PBEsol at r2SCAN's lattice run on alpha-quartz SiO2 (P3221), Al on Si's site next to Sn on Si's site, charge 0, C1 symmetry, local vibrational mode: the only one, mostly of atoms other than the defect's Al, in a phonon gap (remark: its lab check passed, but had no case like this) finished: ω_harm = 996 1/cm
rev-vdW-DF2 run on hydroxylated α-Al2O3(0001) with a bridging OH density of 15.3 nm⁻², band of the bend of OH bonded to two Al (the 3rd highest in wavenumber of 7 such; one mode per cell) at the reacting site before the step O-H* + (O)2MoF4* → (O)3MoF3* + HF (earlier: MoF6 binds at O-H and loses F as HF, then the grafted group loses F as HF to another O-H), simulation cell of 1.4 nm² (remark: such values missed their lab check in r2SCAN+rVV10) finished: harmonic vibrational wavenumber ν̃ = 879 1/cm
rev-vdW-DF2 run on β-Si3N4(0001) with 6.0 OH and 6.0 NH per nm², band of the bend of NH bonded to two Si (mixed with the antisymmetric Si-N stretch of NH bonded to two Si; 2 modes per cell) at the reacting site after the step O-H* + HfCl4 → O-HfCl3* + HCl, 1.5 nm² cell (remark: such values missed their lab check in r2SCAN+rVV10; the product may have lower forms) finished: intensity-weighted harmonic frequency ΣI_iω_i/ΣI_i = 1162 1/cm
rev-vdW-DF2 run on OH/H-terminated AlN(10-10) (one OH on each surface Al, one H on each surface N), band of the O-H stretch of weakly hydrogen-bonded OH bonded to Al (one mode per cell) at the reacting site after the step O-H* + Hf(NMe2)4 → O-Hf(NMe2)3* + HNMe2, simulation cell of 0.9 nm² (remark: the product may have lower forms) finished: harmonic vibrational wavenumber ν̃ = 3679 1/cm
rev-vdW-DF2 run on H–Si(100)(2×1) with one Si–H bond per dimer atom, band of the scissor of BH2 bonded to B (one mode per cell) at the reacting site after the step Si-H* + B2H6 → Si-B2H5* + H2, simulation cell of 1.2 nm² (remark: the product may have lower forms) finished: harmonic vibrational wavenumber ν̃ = 1137 1/cm
PBEsol run on (001) facet of monoclinic HfO2 hydroxylated to 7.6 bridging OH sites per nm², band of the bend of OH bonded to two Hf (the 2nd highest in wavenumber of 4 such; one mode per cell) at the reacting site after the step O-H* + HfCl4 → O-HfCl3* + HCl, simulation cell of 1.1 nm² (remark: such values missed their lab check in r2SCAN+rVV10; the product may have lower forms) finished: harmonic vibrational wavenumber ν̃ = 1042 1/cm
r2SCAN run on A-type La2O3, defect pair of germanium incorporated on the lanthanum sublattice and hydrogen in an interstitial position, charge +2, C1 symmetry, further mode above the host's phonon bands: the 4th highest of 4, largest on an O with 1 Ge, 3 La and 3 O as neighbours finished: ω_harm = 648 1/cm
HSE06 at r2SCAN's lattice run on Ga1 N1, defect pair of sulfur incorporated on the nitrogen sublattice and a nitrogen vacancy, charge 0, Cs symmetry, local vibrational mode: the highest of 3, mainly a stretch of Ga-S, in a phonon gap (remark: its lab check passed, but had no case like this; the structure may be metastable in r2SCAN) finished: ω_harm = 382 1/cm
r2SCAN+rVV10 run on clean Ru(0001) surface, band of the Ru-O stretch of O bonded to Ru (one mode per cell) at the reacting site after the step RuO4 → RuO3* + O*, simulation cell of 1.0 nm² (remark: such values missed their lab check in r2SCAN+rVV10; the product may have lower forms) finished: harmonic vibrational wavenumber ν̃ = 956 1/cm
PBEsol run on OH/H-terminated GaAs(110) (one OH on each surface Ga, one H on each surface As), band of the torsion of OH bonded to Ga (the 2nd highest in wavenumber of 3 such; one mode per cell) at the reacting site after the step O-H* + MoO2Cl2 → O-MoO2Cl* + HCl, simulation cell of 1.4 nm² (remark: the product may have lower forms) finished: harmonic vibrational wavenumber ν̃ = 515 1/cm
RPBE at r2SCAN's lattice run on zinc-blende InP (F-43m), P on In's site next to Sn on In's site, charge +1, Cs symmetry, local vibrational mode: the highest of 11 finished: harmonic frequency calculated in the 64-atom host supercell with one k-point = 402 1/cm
r2SCAN+rVV10 run on Ir(111) covered by a quarter monolayer of fcc-hollow O in a (2×2) structure, band of the umbrella of CH3 bonded to C (mixed with the C-C stretch of CH bonded to two C and Ru; bend of CH bonded to two C and Ru; one mode per cell) at the reacting site after the step Ru(EtCp)2 → C14H17Ru* + H* (Ru(EtCp)2 dissociates at a C-H bond of an ethyl's CH3), simulation cell of 1.0 nm² (remark: such values missed their lab check in r2SCAN+rVV10; the product may have lower forms) finished: harmonic vibrational wavenumber ν̃ = 1392 1/cm
HSE06 at r2SCAN's lattice run on 4H-SiC (No. 186), defect pair of magnesium incorporated on the silicon sublattice and oxygen in an interstitial position, 4H polytype, charge -1, Cs symmetry, local vibrational mode: the 2nd highest of 2, mostly of atoms other than the defect's O finished: ω_harm = 1017 1/cm
rev-vdW-DF2 run on amorphous InGaZnO4 with a surface OH density of 6.9 nm⁻², band of the bend of OH bonded to two Zn (mixed with the bend of OH bonded to Ga and In; the lower in wavenumber of 2 such; one mode per cell) at the reacting site after the step O-H* + AlMe3 → O-AlMe2* + CH4, simulation cell of 1.2 nm² (remark: such values missed their lab check in r2SCAN+rVV10; one small patch, and a learned potential made the glass; the product may have lower forms) finished: harmonic vibrational wavenumber ν̃ = 808 1/cm
rev-vdW-DF2 run on Mo(110)-(2×1)-O with O in threefold hollows at half-monolayer coverage, band of the in-plane vibration of H bonded to three Mo (the lower in wavenumber of 2 such; 2 modes per cell) at the reacting site after the step H2 → H* + H* (H2 dissociates at a bond to H), simulation cell of 1.1 nm² (remark: such values missed their lab check in r2SCAN+rVV10; the product may have lower forms) finished: intensity-weighted harmonic frequency ΣI_iω_i/ΣI_i = 669 1/cm
HSE06 run on 2H-MoS2, defect pair of nitrogen incorporated on the sulfur sublattice and tungsten incorporated on the molybdenum sublattice, 2H polytype, at the measured lattice, charge -1, Cs symmetry, local vibrational mode: the 3rd highest of 4 finished: ω_harm = 551 1/cm
r2SCAN run on O1 Zn1, defect pair of copper incorporated on the zinc sublattice and silicon incorporated on the zinc sublattice, charge +2, C1 symmetry, local vibrational mode: the 2nd highest of 4 (remark: its lab check passed, but had no case like this) finished: ω_harm = 818 1/cm, harmonic LVM frequency ω with ³⁰Si instead of ²⁸Si as the defect Si atom = 806 1/cm